Ga4PAsSb2 (Amm2) by DFT (LDA) => bulk elastic modulus 67 GPa
Sr4PdCuZn2 (P-6m2) by rVV10 => bulk elastic modulus 24 GPa
TaTi4W5 (P4/mmm, no. 123) by SevenNet-0 (machine-learned potential) => bulk elastic modulus 214 GPa
Sc3In2Al2N7 (R3m) by PET-OMAD-S (machine-learned potential) => bulk elastic modulus 200 GPa
Mg2HgZnS4 (Cm) by MACE-MPA-0 (machine-learned potential) => bulk elastic modulus 58 GPa
CdPbAs2 (I-42d) by DFT-r2SCAN => bulk elastic modulus 49 GPa
YCo2NiGa4 (R-3m) by MACE-MPA-0 (machine-learned potential) => bulk elastic modulus 104 GPa
Co5Pt2PdNi2 (P4/mmm, no. 123) by EAM (force field) => bulk elastic modulus 190 GPa
Hf6Sn2As (P-62m) by PET-OMat-S (machine-learned potential) => bulk elastic modulus 116 GPa
Sc3Sn (Pm-3m, no. 221) by PET-OMat-S (machine-learned potential) => bulk elastic modulus 61 GPa
Ir7In (Fm-3m, no. 225) by PET-MAD-S 1.6 (machine-learned potential) => bulk elastic modulus 270 GPa
NbW2MoTe8 (P3m1, no. 156) by r²SCAN+rVV10 => bulk elastic modulus 39 GPa
La2Pt5Si2 (P4/mmm, no. 123) by DFT-PBEsol => bulk elastic modulus 143 GPa
Mn5Pt (C2/m) by PET-OMat-S (machine-learned potential) => bulk elastic modulus 122 GPa
PtCuGaMg (F-43m) by DFT-PBEsol => bulk elastic modulus 134 GPa
In2Al3AsSb4 (Cm, no. 8) by PET-OMat-S+D3(BJ) (machine-learned potential) => bulk elastic modulus 51 GPa